Computed values

With SCAN, we obtain for TiAg₂ (P6/mmm, #191) a calculated E_gap of 0.00 eV.

Calculations on Sc2Al2AsS3 (Imm2) with HSE06 yield a formation energy of -1.15 eV per atom.

With PBEsol, we obtain for L12 TiPd₃ (remark: without LO-TO splitting) a highest optical phonon frequency at Γ of 220 1/cm.

Calculations on ordered BaGaAlSe₂.₅S₁.₅ (P1, #1) with r2SCAN yield a static dielectric constant κ of 8.6.

With PET-MAD-S 1.6 (machine-learned potential), we obtain for RbKAu2SeS (Amm2) a formation energy of -0.87 eV per atom.

Calculations on Mo₄Si₂CN (P3̄m1, #164) (on the lattice of Ti4Si2CN) with HSE06 yield a calculated E_gap of 0.00 eV.

With SevenNet-0 (machine-learned potential), we obtain for ordered Hg₀.₂Zn₀.₈Te (I4̄m2, #119) an incompressibility of 41 GPa.

With rVV10, we obtain for ordered Zr₀.₅Ti₀.₅SnSSe₃ (Cm, #8) a largest normal-mode wavenumber at the simulation cell's Brillouin-zone center of 291.2 1/cm.

Calculations on CdNbCu₄ (F4̄3m, #216) with PET-OMat-S (machine-learned potential) yield a G_VRH of 46.92 GPa, an aggregate Young's modulus Y (VRH) of 125.4 GPa, a single-crystal elastic constant C11 of 168.6 GPa, a single-crystal elastic constant C12 of 106.6 GPa, a single-crystal elastic constant C44 of 61.95 GPa and a Voigt-Reuss-Hill Poisson ratio ν_VRH of 0.336.

With vdW-DF-cx, we obtain for copper silver sulfide (AgCuS) (P6₃/mmc, #194) (on the lattice of NaCuS) a N(E) within ~0.2 eV of E_F of 0.068 states/eV per atom.

Calculations on HfFeIrAl (F4̄3m, #216) with LDA yield a formation energy of -0.82 eV per atom.

With PBEsol, we obtain for TiPt₂Se₄Te₂ (P3̄m1, #164) (remark: doubtful: it includes the strain energy of another functional's geometry) a formation energy of -0.62 eV per atom.

With PBEsol, we obtain for Y₂SeH₄ (R3̄m, #166) (on the lattice of Y2SH4) (remark: doubtful) a static dielectric constant κ of 16.2.

With PBEsol, we obtain for MAX-phase niobium gallium carbide (-1.5% biaxial strain in the (0001) plane) a cell volume per atom of 14.0 Å3/atom.

With TASK, we obtain for Ag₂GeSeTe₂ (Cmc2₁, #36) a calculated E_gap of 0.41 eV.

Calculations on ZnAu (R-3m) (2 + 2 superlattice) with r2SCAN yield a ρ_0λ along c of 13.21 10⁻¹⁶ Ω m².